Calculated properties

r2SCAN+rVV10//rev-vdW-DF2 run on fragmentation of adsorbed Al(CH3)2F into Al(CH3)F and CH3 adspecies on Al-terminated RuAl(100) (remark: the same calculation in rev-vdW-DF2 missed its lab check; the saddle has no imaginary mode on a rigid slab) finished: reaction barrier measured from the adsorbed reactant = 0.84 eV, E_a,app (from the gas-phase reactant) = -1.34 eV
rev-vdW-DF2 run on reaction NiCp(NO)* → Ni(cyclo[CCHCHCHCH])(NO)* + H* on Ni-terminated δ-Ni2Si(100) (axes b < a < c) (remark: this method missed its lab check) finished: reaction barrier measured from the adsorbed reactant = 1.07 eV, E_a,app (from the gas-phase reactant) = -1.87 eV
RPBE//rev-vdW-DF2 run on reaction Ru(dmbd)(CO)2* → Ru(dmbd)(CO)* + CO* on Ru(10-15), dmbd: 2,3-dimethylbutadiene (remark: a bond is so stretched that an adsorbate may be little more than its pieces; the barrier may be far too high, as the path may not begin at the reactant's lowest pose; the path may not begin at the reactant's pose) finished: reaction barrier measured from the adsorbed reactant = 0.45 eV
RPBE//rev-vdW-DF2 run on reaction CCC* → C2* + C* on Si-terminated TiSi(210) (axes b < c < a) (remark: the surface itself rearranges) finished: reaction barrier measured from the adsorbed reactant = 2.20 eV
rev-vdW-DF2 run on BH2* dissociation to BH* + H* at the (211) surface of iridium (remark: this method missed its lab check) finished: reaction barrier measured from the adsorbed reactant = 0.04 eV
rev-vdW-DF2 run on dissociation of adsorbed H2 into 2 adsorbed H atoms on Mo(110) (remark: this method missed its lab check; it probably has a faster way to split) finished: reaction barrier measured from the adsorbed reactant = 0.07 eV, E_a,app (from the gas-phase reactant) = -0.33 eV
RPBE//rev-vdW-DF2 run on cyclo[CCCHCHCHCH]* to CCHCHCHCHC* over Si-terminated Mo3Si(110) finished: reaction barrier measured from the adsorbed reactant = 1.54 eV
r2SCAN+rVV10//rev-vdW-DF2 run on SiF3(ads) → SiF2(ads) + F(ads) on Si-terminated tetragonal WSi2(112) (remark: the same calculation in rev-vdW-DF2 missed its lab check; the saddle has no imaginary mode on a rigid slab) finished: reaction barrier measured from the adsorbed reactant = 0.38 eV
RPBE//rev-vdW-DF2 run on surface reaction CH2OH* → CH2* + OH* on the N termination of ε-phase TaN(10-11) finished: reaction barrier measured from the adsorbed reactant = 0.42 eV
rev-vdW-DF2 run on Al(CH3)Cl* dissociation into AlCl* and CH3* on Cu(111) (remark: this method missed its lab check) finished: reaction barrier measured from the adsorbed reactant = 0.80 eV
rev-vdW-DF2 run on splitting of surface-bound HCl into adsorbed chlorine and hydrogen atoms on W(110) (remark: this method missed its lab check; the saddle is mainly another motion than the bond's breaking) finished: reaction barrier measured from the adsorbed reactant = 0.01 eV, E_a,app (from the gas-phase reactant) = -0.34 eV
r2SCAN+rVV10//rev-vdW-DF2 run on surface decomposition of SiIN(CH3)2* to SiN(CH3)2* + I* on the Si termination of TaSi2(10-12) (remark: the same calculation in rev-vdW-DF2 missed its lab check) finished: reaction barrier measured from the adsorbed reactant = 0.59 eV
r2SCAN+rVV10//rev-vdW-DF2 run on breakup of surface-bound SiBrI2 into surface-bound SiI2 and Br fragments on (021)-oriented, Si-terminated C49 TiSi2 (crystal axes chosen so that a < c < b) (remark: the same calculation in rev-vdW-DF2 missed its lab check; the surface itself rearranges; an adsorbate has partly split; the barrier may be far too high, as the path may not begin at the reactant's lowest pose; an earlier saddle may be higher) finished: reaction barrier measured from the adsorbed reactant = 0.53 eV
RPBE//rev-vdW-DF2 run on bond scission in adsorbed CCHCHC to give 2 CHC* on Ni(111) finished: reaction barrier measured from the adsorbed reactant = 1.49 eV
rev-vdW-DF2 run on elementary step CHCHC* → C2H2* + C* on NiSi(111) with mixed Ni/Si termination (remark: this method missed its lab check; the surface itself rearranges; a much lower path may exist) finished: reaction barrier measured from the adsorbed reactant = 1.79 eV
RPBE//rev-vdW-DF2 run on surface decomposition of HCHO* to CH2* + O* on the Al termination of Al3Ti(110) finished: reaction barrier measured from the adsorbed reactant = 0.48 eV, E_a,app (from the gas-phase reactant) = -0.34 eV
r2SCAN+rVV10//rev-vdW-DF2 run on CH2* dissociation to CH* + H* at the (111) surface of rhodium (remark: the same calculation in rev-vdW-DF2 missed its lab check; the slab's lower magnetic state isn't used) finished: reaction barrier measured from the adsorbed reactant = 0.04 eV
RPBE//rev-vdW-DF2 run on reaction Al(CH3CH(CH2)CH3)2(iPr-amd)* → Al(CH3CH(CH2)CH3)2* + iPr-amd* on Al-terminated θ-CuAl2(001), iPr-amd: N,N'-diisopropylacetamidinate (remark: the reactant is unbound in this method, so this means little) finished: reaction barrier measured from the adsorbed reactant = 1.07 eV
RPBE//rev-vdW-DF2 run on conversion of Co(CH3CH(CH3)NC(CH2)NCH(CH3)CH3) to Co plus CH3CH(CH3)NC(CH2)NCH(CH3)CH3 (all adsorbed) on a CoSi2(111) slab terminated by Si atoms (remark: the saddle has no imaginary mode on a rigid slab; DFT didn't follow the whole path; the saddle is mainly another motion than the bond's breaking) finished: reaction barrier measured from the adsorbed reactant = 0.77 eV
RPBE//rev-vdW-DF2 run on the reaction SiHCl3* → SiCl3* + H* on Si-terminated HfSi(210) (axes b < c < a) (remark: it probably has a faster way to split) finished: reaction barrier measured from the adsorbed reactant = 0.01 eV, E_a,app (from the gas-phase reactant) = -0.51 eV
RPBE//rev-vdW-DF2 run on surface decomposition of SiH2F* to SiHF* + H* on the Si termination of NiSi2(111) finished: reaction barrier measured from the adsorbed reactant = 0.72 eV
optB88-vdW//rev-vdW-DF2 run on decomposition of chemisorbed or physisorbed SiHCl to surface-bound SiCl and H on Si/Ti-terminated Ti5Si3(0001) (remark: the same calculation in rev-vdW-DF2 missed its lab check; the program warned about an electronic state; the barrier may be too low, as DFT didn't follow the whole path) finished: reaction barrier measured from the adsorbed reactant = 0.77 eV
RPBE//rev-vdW-DF2 run on elementary step CH3CH(CH3)O* → CH3C(CH3)O* + H* on the Al-terminated (110) surface of γ-TiAl finished: reaction barrier measured from the adsorbed reactant = 1.98 eV
r2SCAN+rVV10//rev-vdW-DF2 run on MoO(NH2)Cl3* → MoO(NH)Cl3* + H* on the Mo/N-terminated β-Mo2N(001) surface (remark: the same calculation in rev-vdW-DF2 missed its lab check) finished: reaction barrier measured from the adsorbed reactant = 1.68 eV